HfZn4SiO8 in #82, neutral zinc self-interstitial, periodic cell with 28 atoms by PBEsol => displacement d_max of the most displaced host atom 1.203 angstrom